DFT results

compound & symmetry & theory & result \\
\hline
zinc niobium sulfide ZnNb$_{6}$S$_{8}$ & P$\bar{3}$ & r2SCAN meta-GGA & Nb–S nearest-neighbor distance 2.46 Å; Zn–S nearest-neighbor distance 3.19 Å \\
barium manganese nitride Ba$_{2}$MnN$_{3}$ & Cmce & r2SCAN meta-GGA & Mn–N nearest-neighbor distance 1.73 Å; Ba–N nearest-neighbor distance 2.80 Å \\